DFT results

[HSE] rhombohedral ordered Na₀.₅K₀.₅F (space group R3̄m, No. 166): calculated electronic band gap = 8.15 eV
[MACE-MPA-0 (machine-learned potential)] tetragonal ScZrTi₂P₂ (space group I4mm, No. 107): Hill-averaged shear modulus G_H = 79.70 GPa, Young's modulus E in the Hill approximation = 201.3 GPa, C11 = 203.1 GPa, C12 = 115.3 GPa, C13 = 91.43 GPa, C33 = 277.0 GPa
[HSE] tetragonal AgYPd₂ (space group P4/mmm, No. 123): C13 = 69.29 GPa, C33 = 178.8 GPa, C44 = 44.05 GPa, VRH Poisson's ratio = 0.339
[HSE] orthorhombic CaPdAg (space group Imma, No. 74): average DOS within approximately ±0.2 eV of the Fermi level = 0.283 states/eV per atom
[GGA-PBEsol] trigonal In₂GaNSb₂ (space group P3m1, No. 156) (remark: doubtful): room-temperature resistivity = 113.6 uOhm cm
[r2SCAN+D3(BJ)] triclinic BiPO₂F₆ (space group P1̄, No. 2), on the lattice of SbPO2F6: average nearest-neighbour interatomic distance = 1.741 Å, mean bond length between the Bi site and its 6 nearest neighbours = 2.030 Å
[r²SCAN] Ca2HgF6 (space group Immm): longest F–neighbour distance in the first coordination sphere = 2.820 Å
[WC] tetragonal TiCu₂Pd (space group P4/mmm, No. 123): net magnetization = 0.29 μB/atom
[WC] trigonal ordered Rb₀.₅Na₀.₅AgSe (space group P3̄m1, No. 164): calculated electronic band gap = 0.00 eV
[GFN1-xTB (tight binding)] Pb4HgSe3Te2 (space group R3m): lowest q = 0 optical phonon frequency ν_opt (minus sign if imaginary) = 42.56 1/cm
[r²SCAN] tetragonal LaCoIn₅ (space group P4/mmm, No. 123): formation enthalpy = -0.33 eV per atom
[PET-OMat-S (machine-learned potential)] tetragonal ScIrSi₃ (space group I4mm, No. 107): formation enthalpy = -0.63 eV per atom
[HSE] CaRuPb2O6 (space group R-3): calculated electronic band gap = 0.00 eV
[r2SCAN-L] tetragonal AuIn₂ (space group P4/mmm, No. 123), on the lattice of PdIn2 (remark: doubtful): ⟨v_F⟩ = 10.40 10⁵ m/s
[GGA-PBEsol] tetragonal TiPtCu (space group P4/nmm, No. 129), on the lattice of TiPtAu: ρλ along the c-axis = 24.00 10⁻¹⁶ Ω m²
[PET-MAD-S 1.6 (machine-learned potential)] Cs2HgIBr3 (space group Immm): formation enthalpy = -1.47 eV per atom